DFT results

a-InGaZnO₄ model prepared by cooling at 3 K/ps, O atom (bonded to 1 Ga and 2 Zn; 3.22 Å from the defect) at an O vacancy (charge +2; the missing O was bonded to 1 In and 2 Ga; nearest metals Ga at 2.2 Å, In at 2.5 Å, Ga at 2.7 Å, Ga at 3.2 Å and In at 3.7 Å) by r²SCAN (remark: such values missed their lab check; a learned potential made the glass; includes a lasting rearrangement of the glass) → electric quadrupole coupling constant C_Q of the O-17 nucleus 3.40 MHz, electric field gradient asymmetry parameter 0.79